DFT results

zinc-blende Ge<sub>0.5</sub>Si<sub>0.5</sub>, platinum in an interstitial position, ordered model, neutral
functional: r2SCAN meta-GGA
remark: rough, as an atom is too loosely held to be harmonic
on-site IFC of Pt (softest axis): 1.7 eV/Å²
Pt self-force constant in the principal direction of intermediate stiffness: 9.9 eV/Å²
on-site IFC of Pt (stiffest axis): 9.9 eV/Å²